Simulation summary

Crystal & Space group & Method & Heat of formation [eV/atom] & measured \\
\hline
LaMg3Sb3 & R-3, #148 & r2SCAN+rVV10 & -0.79 & - \\
TaFe2Ru & F-43m, #216 & r²SCAN & -0.15 & - \\
Y2VReN6 & R3 & r²SCAN & -1.06 & - \\
Ra4Ba4PbGe3 & Pm, #6 & r2SCAN+rVV10 & -0.61 & - \\
Na6Mn5Te8 & C2, #5 & r²SCAN & -0.85 & - \\
Cs6BrCl & Fm-3m & r2SCAN+rVV10 & -0.98 & - \\
Li3PdH7 & R3m, #160 & r²SCAN & -0.21 & - \\
CaFe2O4 & Cmcm & r2SCAN+U & -2.17 & CaFe2O4 (Pnma): formation enthalpy -363.37 kcal/mol, or -2.251 eV/atom (298 K) \\